Computed values

Q: What does HSE give for Ti substituting for Zr in ScHfZr2N (P2/m) (1 in 12)?
A: The substitution energy is 0.29 eV.

Task: estimate the r²SCAN result for a substitutional Ta impurity at the Ti site (Ta$_\text{Ti}$) in Co1 Pt1 Ti1 W1 (Pmmm, orthorhombic) (on 1 of 8 sublattice sites).
Answer: substitution energy 0.26 eV

Task: estimate the r2SCAN+D3(BJ) result for B substituting for N in Ti3Zn3N (Fd-3m) (1 in 4).
Answer: substitution energy 3.26 eV

Q: What does r²SCAN give for Sc substituting for Y in Ba2YMoO6 (Fm-3m) (1 in 4)?
A: The substitution energy is -0.13 eV.

Task: estimate the WC result for a substitutional Al impurity at the Ge site (Al$_\text{Ge}$) (site 1 of 5) in Ga1 Ge7 Ti4 (C2, monoclinic) (on 1 of 28 sublattice sites) (remark: doubtful: it includes the strain energy of another functional's geometry).
Answer: substitution energy 0.04 eV

Q: What does r2SCAN+D4 give for a substitutional Zn impurity at the In site (Zn$_\text{In}$) (site 3 of 3) in Al1 Ga3 In3 P7 (R3m, rhombohedral) (on 1 of 9 sublattice sites)?
A: The substitution energy is 0.52 eV.

Task: estimate the HSE result for a substitutional Mg impurity at the Cu site (Mg$_\text{Cu}$) in stannite Cu$_{2}$CdSnTe$_{4}$ (on 1 of 8 sublattice sites) (remark: doubtful: it includes the strain energy of another functional's geometry).
Answer: substitution energy -0.60 eV

Q: What does r²SCAN give for Sr substituting for Ba (10-fold site) in Ba2GeBi2 (C2/m) (1 in 12)?
A: The substitution energy is 0.42 eV.

Task: estimate the r²SCAN result for a substitutional Ta impurity at the Mo site (Ta$_\text{Mo}$) (site 1 of 2) in ordered NbW$_{0.25}$Mo$_{0.75}$ (P4/mmm, tetragonal) (on 1 of 12 sublattice sites).
Answer: substitution energy 0.29 eV

Task: estimate the GGA-PBEsol result for a substitutional In impurity at the Sb site (In$_\text{Sb}$) in A15 Ti$_{3}$Sb (on 1 of 8 sublattice sites).
Answer: substitution energy 1.08 eV

Task: estimate the PET-MAD-S 1.6 (machine-learned potential) result for a substitutional Pb impurity at the Ba site (Pb$_\text{Ba}$) in Ba1 Hg1 S4 Sn1 (Ama2, orthorhombic) (on 1 of 4 sublattice sites).
Answer: substitution energy 4.28 eV

Q: What does PET-OMAD-S (machine-learned potential) give for a substitutional Lu impurity at the Y site (Lu$_\text{Y}$) (8-fold site) in Ge3 O1 Y5 (P6$_{3}$/mcm, hexagonal) (on 1 of 20 sublattice sites)?
A: The substitution energy is 0.13 eV.

Task: estimate the SG4 result for a substitutional Ga impurity at the Si site (Ga$_\text{Si}$) in Ag2 In2 S6 Si1 (Cc, monoclinic) (on 1 of 4 sublattice sites) (remark: doubtful: it includes the strain energy of another functional's geometry).
Answer: substitution energy 1.37 eV

Task: estimate the GGA-PBEsol result for a substitutional In impurity at the Mo site (In$_\text{Mo}$) in Chevrel-phase Mo$_{3}$S$_{4}$ (on 1 of 12 sublattice sites).
Answer: substitution energy 2.66 eV

Task: estimate the r²SCAN result for a substitutional Mn impurity at the Cr site (Mn$_\text{Cr}$) in Cr2 Rh1 (Fd$\bar{3}$m, cubic) (on 1 of 16 sublattice sites).
Answer: substitution energy 0.16 eV

Q: What does r²SCAN give for a substitutional Ag impurity at the Au site (Ag$_\text{Au}$) in Au2 Te2 Y7 (Imm2, orthorhombic) (on 1 of 6 sublattice sites)?
A: The substitution energy is 1.51 eV.

Q: What does r²SCAN give for a substitutional Cd impurity at the Ga site (Cd$_\text{Ga}$) (site 1 of 2) in Ga1 Sb3 Sr3 (P2$_{1}$/c, monoclinic) (on 1 of 8 sublattice sites) (remark: doubtful)?
A: The substitution energy is 0.33 eV.

Q: What does rVV10 give for a substitutional P impurity at the S site (P$_\text{S}$) (site 2 of 6) in Mo3 S6 Se2 Sn1 (P3m1, trigonal) (on 1 of 18 sublattice sites)?
A: The substitution energy is 1.43 eV.

Task: estimate the HSE result for Cl substituting for O in Ba2CdPoO6 (Fm-3m) (1 in 24) (remark: doubtful).
Answer: substitution energy 1.49 eV

Task: estimate the r2SCAN+rVV10+SOC result for a substitutional Ga impurity at the Au site (Ga$_\text{Au}$) (next to 2 Si) in Au3 Ba2 Si1 (Pmm2, orthorhombic) (on 1 of 12 sublattice sites) (remark: doubtful: it includes the strain energy of another functional's geometry).
Answer: substitution energy 0.16 eV

Task: estimate the DFT-LDA result for a substitutional Ir impurity at the Pt site (Ir$_\text{Pt}$) in Al2 Cu1 Pt2 (P4/mbm, tetragonal) (on 1 of 12 sublattice sites) (remark: doubtful: it includes the strain energy of another functional's geometry).
Answer: substitution energy 0.36 eV

Task: estimate the HSE result for a substitutional As impurity at the Se site (As$_\text{Se}$) in Cs1 Ga1 Se2 (C2/c, monoclinic) (on 1 of 16 sublattice sites).
Answer: substitution energy 2.12 eV

Q: What does HSE give for W substituting for Ta in Ta3Sn (Pm-3n) (1 in 24)?
A: The substitution energy is 0.34 eV.

Task: estimate the r2SCAN+rVV10 result for Ni substituting for Hg in beta-HgS (F-43m) (1 in 16) (remark: doubtful: the run may have ended in a false, metastable or unconverged electronic or spin state).
Answer: substitution energy 0.15 eV

Task: estimate the BEEF-vdW result for a substitutional Ti impurity at the Ta site (Ti$_\text{Ta}$) in Al1 B8 Nb2 Ta1 (P6/mmm, hexagonal) (on 1 of 4 sublattice sites).
Answer: substitution energy -1.44 eV

Task: estimate the r2SCAN+D3(BJ) result for a substitutional As impurity at the N site (As$_\text{N}$) (site 3 of 4) in Al2 In1 N2 P1 (Cm, monoclinic) (on 1 of 12 sublattice sites).
Answer: substitution energy 1.68 eV

Task: estimate the MACE-MPA-0 (machine-learned potential) result for As substituting for Si (site 7 of 10) in SnGeSi10 (Pmm2) (1 in 20).
Answer: substitution energy 0.16 eV

Q: What does TPSS give for Cd substituting for Ga in Mg5GaSn (P4/mmm) (1 in 8) (remark: doubtful: it includes the strain energy of another functional's geometry)?
A: The substitution energy is 0.46 eV.

Task: estimate the PET-MAD-S 1.6+D3(BJ) (machine-learned potential) result for In substituting for Se (site 2 of 3) in HfSe3 (P21/m) (1 in 24).
Answer: substitution energy 0.46 eV

Task: estimate the LAK result for a substitutional Pb impurity at the Sc site (Pb$_\text{Sc}$) in AlB2-type ScB$_{2}$ (on 1 of 8 sublattice sites) (remark: doubtful: it includes the strain energy of another functional's geometry).
Answer: substitution energy 6.48 eV

Q: What does r2SCAN+rVV10 give for a substitutional Au impurity at the Pd site (Au$_\text{Pd}$) (site 2 of 4) in Bi1 Cu2 Pd9 (P4/mmm, tetragonal) (on 1 of 18 sublattice sites) (remark: doubtful: it includes the strain energy of another functional's geometry)?
A: The substitution energy is -0.13 eV.

Q: What does SCAN give for a substitutional Li impurity at the Pt site (Li$_\text{Pt}$) in H5 K3 Pt1 (P4/mbm, tetragonal) (on 1 of 4 sublattice sites) (remark: doubtful: it includes the strain energy of another functional's geometry)?
A: The substitution energy is 3.82 eV.